Computed values

Task: estimate the r²SCAN result for Zr2B3 (space group Cmcm).
Answer: nearest neighbours (B–B) 1.84 Å and nearest neighbours (Zr–B) 2.54 Å

Task: estimate the r2SCAN+rVV10 result for BaSrMgSbAs (space group Cmc21).
Answer: nearest neighbours (Mg–As) 2.82 Å, nearest neighbours (Mg–Sb) 2.83 Å, nearest neighbours (Sr–Sb) 3.24 Å and nearest neighbours (Ba–As) 3.30 Å

Q: What does r²SCAN give for MgPd12Au3 (space group P4/mmm)?
A: The nearest neighbours (Mg–Pd) is 2.76 Å, the nearest neighbours (Pd–Pd) is 2.76 Å and the nearest neighbours (Pd–Au) is 2.79 Å.

Task: estimate the r²SCAN result for Li2CdW2O8 (space group P-1).
Answer: nearest neighbours (W–O) 1.76 Å, nearest neighbours (Li–O) 1.99 Å and nearest neighbours (Cd–O) 2.24 Å